r2SCAN+rVV10 run on zero-bias junction of w-Al₀.₆₇Sc₀.₃₃N(0001) with C-terminated TiC(111) on both sides, 8 cation planes thick, ordered alloy with zigzag chains of the rarer cation, rock-salt TiC strained to fit the film, single domain, at the interface that the polarization points away from (remark: not checked against measurements; the electrode is strained by up to 7.1%; an electrode reconstructed; an interface reacted) finished: areal number density of film Al to electrode C contacts = 7.2 per nm², minimum distance between Al in the film and C in the electrode = 2.04 Å, interatomic distance averaged over Al(film)···C(electrode) contacts = 2.11 Å, areal number density of film Sc to electrode C contacts = 10.9 per nm², minimum distance between Sc in the film and C in the electrode = 2.40 Å, interatomic distance averaged over Sc(film)···C(electrode) contacts = 2.49 Å